{"compound": "a-InGaZnO (In:Ga:Zn = 2:1:1)", "system": "O atom (bonded to 2 In and 2 Zn; 2.74 Å from the defect) at an O vacancy with one H 2.9 Å away (charge -1; as H on metal; the missing O was bonded to 2 In, 1 Ga and 1 Zn; the metals nearest to the vacant site are Ga at 1.6 Å, In at 1.9 Å, Zn at 2.3 Å, In at 2.3 Å and Zn at 3.0 Å)", "method": "HSE06 on r2SCAN geometries", "remark": "such values missed their lab check; a learned potential made the glass; it may ionize in a larger cell; metals trap two of the electrons, and in HSE06 such forms are almost never as stable as charge +1", "¹⁷O quadrupolar coupling constant C_Q [MHz]": -1.41}
{"compound": "adsorbed PF3 on Si-terminated Mo5Si3(110)", "method": "rev-vdW-DF2", "nearest surface Mo distance from adsorbate P [Å]": 2.35, "longest F–P bond in the adsorbed species [Å]": 1.59}
{"compound": "a-InGaZnO (In:Ga:Zn = 1:1:2)", "system": "O atom (neighbours Zn at 1.88 Å (which has 3 O), In at 2.12 Å (5 O), In at 2.19 Å (5 O); 2.44 Å from the defect) at an O vacancy (charge +2; the missing O was bonded to 1 In and 3 Zn; nearest metals In at 2.1 Å, Zn at 2.3 Å, Zn at 2.5 Å, Zn at 2.8 Å and Ga at 3.4 Å), 1 eV broadening, energy scale calibrated to ZnO's measured peak", "method": "r2SCAN with half a core hole", "remark": "not checked against measurements; a learned potential made the glass", "σ_peak (O K-edge absorption, 1st of 3 peaks) [Mb]": 1.08, "absolute height of the 2nd of 3 peaks in the oxygen K-edge absorption spectrum [Mb]": 0.81, "O K-edge XANES peak cross-section (peak 3 of 3) [Mb]": 0.82}
{"compound": "wurtzite aluminium nitride", "space_group": "#186", "system": "(Zn_{Al}–Zr_{Al}) defect complex, charge -1, spin 1/2, about Cs symmetry, nucleus: Zn with 4 N at 1.99 to 2.06 Å, part of the defect, 2.87 Å from the atom with the most spin", "method": "DD-PBE0 on HSE06 geometries", "remark": "the isotropic part lacks core polarization", "a_iso(⁶⁷Zn) [MHz]": -1.22, "b(⁶⁷Zn) (hyperfine convention A∥ = a + 2b) [MHz]": -0.82}
{"compound": "wurtzite ZnO with 25% Be on the cation sublattice", "system": "(0001) film at -2% biaxial strain, one quasi-random Zn36Be12O48 cell, uniform polarization reversal through the layered hexagonal structure", "method": "r²SCAN", "remark": "not checked against measurements", "ferroelectric switching barrier [meV per formula unit]": 273.1, "relative energy of the reversed state (initial state = 0, dopants not redistributed) [meV per formula unit]": -2.4, "P_sp (half the switching charge along c) [μC/cm²]": 99.0}
{"compound": "clean MgO(100)", "system": "ligand transfer O* + WOF4 → O-WOF3* + F*, which hands F to a top Mg atom (originally bonded to 5 O), 1.41 nm² cell", "method": "HSE06-D3(BJ)//r2SCAN+rVV10", "remark": "not checked against measurements", "binding energy of the reactant on the surface before reaction (negative if bound) [eV]": -3.00, "energy of the product relative to the separated reactants [eV]": -0.56}
{"compound": "rutile germanium oxide", "space_group": "#136", "system": "(Al_{Ge}–V_{O}) defect complex, charge 0, spin 1/2, about C2v symmetry, nucleus: O with 3 Ge at 1.88 to 1.90 Å, 1.9 Å from the atom with the most spin, mean of 4 alike", "method": "r2SCAN on HSE06 geometries", "remark": "this charge is never the stable one", "oxygen-17 quadrupole coupling constant (QCC) [MHz]": 7.85, "Voronoi spin population of the atom [electrons]": 0.038}
{"compound": "monoclinic hafnium dioxide", "space_group": "#14", "system": "(La_{Hf}–Zr_{Hf}) defect complex, net spin 1 μB at charge 0 and 0 μB at charge -1", "method": "HISS + one-dimensional multiphonon theory with HSE06 coupling", "remark": "the host also self-traps holes; near or past the s-wave limit, so it only shows fast capture; such values missed their lab check badly, and real capture can be far faster", "direct multiphonon hole capture cross-section at room temperature, charge state -1 [cm²]": 1.3e-13}
{"compound": "amorphous SiO2 slab bearing 4.1 OH per square nanometer of surface", "system": "band of the antisymmetric C-H stretch of CH2 bonded to two C (2 modes per cell) at the reacting site after the step O-H* + SiMe3(NC4H8) → O-SiMe2(NC4H8)* + CH4, 1.5 nm² cell", "method": "rev-vdW-DF2", "remark": "not checked against measurements; one small patch, and a learned potential made the glass; the product may have lower forms", "per-cell infrared absorption intensity for light polarized normal to the surface [km/mol]": 8.6}
{"compound": "aqueous reaction H2O + H16GeSi9 (SMILES [SiH2]1[SiH]2[SiH2][SiH]3[SiH2][SiH]1[SiH2][SiH]([SiH2]2)[GeH2]3) → H18GeOSi9 (SMILES [OH][GeH2][SiH]1[SiH2][SiH]2[SiH2][SiH2][SiH2][SiH]([SiH2]2)[SiH2]1)", "system": "undissociated molecules at 1 mol/L in pure water, no explicit solvent", "method": "LC-ωPBE-D3(BJ)/SMD//B3LYP-D4", "remark": "checked against only a few measurements", "G(products) − G(reactants) at 25 °C [kJ/mol]": 52.1}
{"compound": "amorphous Ga-Zn oxide (Ga:Zn = 1:2)", "system": "Zn atom (with a share of the trapped electrons; neighbours O at 1.94, 1.99 and 2.11 Å; nearest metal Ga at 2.40 Å; 1.74 Å from the defect) at an O vacancy with one H 3.8 Å away (charge -1; as H on metal; the missing O was bonded to 2 Ga and 1 Zn; the metals nearest to the vacant site are Zn at 1.7 Å, Ga at 1.8 Å, Zn at 2.1 Å, Zn at 2.4 Å and Zn at 2.8 Å)", "method": "LAK on r2SCAN geometries", "remark": "such values missed their lab check; a learned potential made the glass; metals trap two of the electrons, and in HSE06 such forms are almost never as stable as charge +1", "⁶⁷Zn NMR quadrupolar coupling parameter C_Q [MHz]": 18.9, "EFG asymmetry parameter η": 0.83}
{"compound": "tantalum heminitride (Ta2N)", "space_group": "#162", "system": "zinc diffusion by exchange with a vacancy, on Ta's site, paired with a vacancy of Ta", "method": "r²SCAN", "remark": "not checked against measurements", "solute–vacancy binding energy (positive = attractive) [eV]": 0.20}